Calculated properties

rhombohedral Be2 Hg3 S5 in R3m, -1% uniaxial strain along [0001] | PET-OMat-S (machine-learned potential) | cell volume per atom 21.4 Å³ per atom
paraelectric LiTaO$_3$ | PBEsol | formation enthalpy -2.75 eV/atom [measured: LiTaO3 (hexagonal, R3c): formation enthalpy -1419.2 kJ/mol (298 K)]
tetragonal B1 Ta1 W1 in P4/mbm | HISS (remark: without LO-TO splitting) | maximum zone-center phonon frequency (no LO-TO splitting) 614 cm⁻¹
Y7In2Se3 in C2/m | r2SCAN | density of electronic states g(E) within roughly 0.4 eV on either side of the Fermi level 0.757 states/eV per atom
rhombohedral Al1 Ga1 In5 P7 in R3m, -2.4% biaxial strain in the (0001) plane | r2SCAN | calculated E$_g$ 1.15 eV
monoclinic Al1 La1 Se2 in Cm | PBEsol | median photon energy of the optical transitions 2.373 eV
monoclinic Cr1 Mg2 N3 in C2/c, on the lattice of Mg2WN3 | PBEsol | density of electronic states g(E) within roughly 0.4 eV on either side of the Fermi level 0.338 states/eV per atom | degree of spin polarisation around E$_F$ 91.14 % | highest spin moment of any atom 0.934 μB
orthorhombic Al1 Co2 Cu2 Ir1 in Imm2, at 6 GPa | PBEsol | cell volume per atom 11.8 Å³ per atom
RbCd4P2Sb in R-3m | HSE06 | calculated E$_g$ 0.31 eV
tetragonal ordered Ti$_4$Mo$_{0.5}$W$_{0.5}$Co$_3$ in I4/mmm, on the lattice of Ti8MoWRh6 | PBEsol | density of electronic states g(E) within roughly 0.4 eV on either side of the Fermi level 1.083 states/eV per atom | degree of spin polarisation around E$_F$ 4.95 % | highest spin moment of any atom 0.567 μB
tetragonal La1 Lu1 O8 V2 in I$\bar{4}$m2, -1.6% biaxial strain in the (100) plane | MACE-MPA-0 (machine-learned potential) | cell volume per atom 14.1 Å³ per atom
cubic Nd1 O6 Ru1 Sr2 in Fm$\bar{3}$m | SOGGA11 (remark: doubtful) | formation enthalpy -1.95 eV/atom
triclinic C$_8$H$_{26}$Al$_2$N$_4$ in P$\bar{1}$ | r2SCAN+D3(BJ) | calculated lowest direct bandgap 4.228 eV
tetragonal Co1 Hf4 Zr1 in P4/mmm | SevenNet-l3i5 (machine-learned potential) | formation enthalpy -0.13 eV/atom
triclinic C$_{12}$H$_4$I$_4$O$_2$S$_4$ in P$\bar{1}$, at 3 GPa | r2SCAN+D3(BJ) | largest H–ligand distance in the first coordination shell 1.077 Å | change in cell volume -12.90 %
tetragonal Li in I4/mmm | BLYP | θ$_D$^el 385.5 K [measured: Li (phase not stated): Debye temperature 344 K (low temperature limit)]